Calculated properties

Crystal	Symmetry	Case	Method	Remark	Result
tetragonal CuAl3As2Se2	P-4m2, no. 115	-	DFT (PBEsol)	without LO-TO splitting	maximum zone-center phonon frequency (no LO-TO splitting) 394 1/cm
Al3NAs2	I-4m2	-	revM11	-	calculated energy band gap 5.7 eV
Ga4AsP2Sb	I-4	-	hybrid DFT (HSE06)	-	V/N 23 Å^3/atom
monoclinic La2GaCu3O6	C2/m, no. 12	-	DFT (PBEsol)	doubtful: it relaxed to a cell whose proportions differ from the given one's by over 8%	ε(0) 15
trigonal B2NP	P3m1, no. 156	-	WC	-	ΔH_f -0.5 eV atom⁻¹
rhombohedral AgB	R-3m, no. 166	-	DFT (PBEsol)	-	near-Fermi-level density of states (DOS, window half-width ≈ 0.2 eV) 0.280 states/eV per atom; Drude plasma energy ħω_p averaged over directions 6.794 eV; intraband plasma frequency ω_p (E ∥ ab) 7.251 eV; Drude plasma frequency for light polarized along c 5.774 eV; orientationally averaged ρλ figure of merit 9.787 10⁻¹⁶ Ω m²; basal-plane resistivity scaling figure of merit (ρ_0λ) 8.091 10⁻¹⁶ Ω m²
cubic Be3ZnSe4	P-43m, no. 215	(110) biaxial strain, ε = +1%	DFT (PBEsol)	-	energy difference ΔE with respect to the unstrained lattice 1.621 meV per atom; mean biaxial stress (tension positive) 1.568 GPa
monoclinic ordered PbSn2Te0.5Se2.5	C2, no. 5	-	DFT (r2SCAN)	doubtful: the cells may differ in a second way, such as a distortion that only some of them made, so their differences needn't come from the stated change	density 6.669 g cm⁻³; mean nearest-neighbour distance 2.907 Å; average distance between Te and its 6 nearest neighbours 3.177 Å; average distance between Se and its 6 nearest neighbours 3.074 Å
CrNi2Pd	P4/mmm	-	MACE-MPA-0 (machine-learned potential)	without LO-TO splitting	maximum zone-center phonon frequency (no LO-TO splitting) 237 1/cm
cubic CrCu3	Pm-3m, no. 221	-	hybrid DFT (HSE06)	-	ΔH_f 0.1 eV atom⁻¹
tetragonal Cs2N3Br	P4/mbm, no. 127	-	DFT (r2SCAN)	-	V/N 28 Å^3/atom
MgC2	C2/m	-	evGW0@PBEsol	-	calculated energy band gap 3.9 eV
Mg3BN3	P63/m	at 12 GPa	PET-OMAD-S (machine-learned potential)	-	κ_l,avg (300 K) 26.38 W/m-K; lattice contribution to the thermal conductivity normal to the c axis at room temperature 23.53 W/m-K; c-axis lattice thermal conductivity at room temperature 32.08 W/m-K; isotopically pure lattice thermal conductivity κ_pure at room temperature, averaged over x, y and z 27.62 W/m-K
Hf2NbSe2Te4	P3m1	+1.5% uniaxial strain along [11-20]	TM	-	calculated energy band gap 0.0 eV
cubic AgNiP	F-43m, no. 216	-	rSCAN	-	near-Fermi-level density of states (DOS, window half-width ≈ 0.2 eV) 0.639 states/eV per atom; avg. Fermi velocity v_F 6.102 10⁵ m/s
hexagonal VAg2	P6/mmm, no. 191	-	DFT (PBEsol)	not the ground state; doubtful	ΔH_f 0.4 eV atom⁻¹
Mg2SnSe4	I-42m	-	PET-OMat-S (machine-learned potential)	-	elastic modulus C44 19.21 GPa; ν (Hill average) 0.292; polycrystalline longitudinal sound velocity 3.118 km/s; transverse elastic wave velocity in the polycrystal 1.690 km/s; elastic Debye temperature θ_D 181.3 K
monoclinic Rb2YScSe4	P2/m, no. 10	-	mTASK	-	calculated E_g (direct) 3.076 eV
tetragonal SiTiN2O	I4mm, no. 107	-	SevenNet-0 (machine-learned potential)	-	bulk modulus 184 GPa
Mo4Pt	R-3m	-	PET-MAD-S 1.6 (machine-learned potential)	without LO-TO splitting	maximum zone-center phonon frequency (no LO-TO splitting) 210 1/cm
orthorhombic ordered AlP0.5As0.5	Pmn2_1, no. 31	-	PET-OMAD-S (machine-learned potential)	-	V/N 22 Å^3/atom
rhombohedral ordered In0.25Ga0.75P	R3m, no. 160	constrained to the InGa3As4 lattice	DFT (PBEsol)	-	lowest optical phonon frequency at Γ (imaginary shown as negative) 54.75 1/cm
tetragonal Cs2SrMgBi2	P-4m2, no. 115	-	AM05	-	calculated E_g (direct) 0.720 eV
trigonal RaBi2O6	P-31m, no. 162	-	DFT (PBEsol)	-	hole conductivity effective mass (directional harmonic mean) 1.879 m_0; G_Hill 29.61 GPa; Young's modulus E in the Hill approximation 78.22 GPa; elastic modulus C11 148.1 GPa; elastic modulus C12 80.49 GPa
cubic RhAuCu4	F-43m, no. 216	-	DFT (r2SCAN)	-	V/N 13 Å^3/atom
trigonal InPt2Te3	P-3m1, no. 164	-	DFT-LDA	without LO-TO splitting	maximum zone-center phonon frequency (no LO-TO splitting) 156 1/cm
D022 VPd3	I4/mmm	+3% shear strain between [100] and [001]	WC	-	magnetic moment 0.1 Bohr magnetons per atom
monoclinic CaNb2O6	C2/m, no. 12	(001) biaxial strain, ε = -1%	DFT (r2SCAN)	-	energy difference ΔE with respect to the unstrained lattice 1.881 meV per atom; mean biaxial stress (tension positive) -2.190 GPa
hexagonal CaNiAg4	P-6m2, no. 187	-	hybrid DFT (HSE06)	-	near-Fermi-level density of states (DOS, window half-width ≈ 0.2 eV) 0.270 states/eV per atom
tetragonal FrRbNa2OBr2	I4mm, no. 107	-	DFT-LDA	-	bulk modulus 19 GPa
TiNb2CN2	Amm2	-	DFT (PBEsol)	-	near-Fermi-level density of states (DOS, window half-width ≈ 0.2 eV) 0.682 states/eV per atom; G_Hill 168.6 GPa; Young's modulus E in the Hill approximation 424.4 GPa; Drude plasma energy ħω_p averaged over directions 4.009 eV; orientationally averaged ρλ figure of merit 10.24 10⁻¹⁶ Ω m²; ν (Hill average) 0.259
hexagonal Zr3Pt2PdZn3	P-62m, no. 189	-	DFT-LDA	-	near-Fermi-level density of states (DOS, window half-width ≈ 0.2 eV) 0.655 states/eV per atom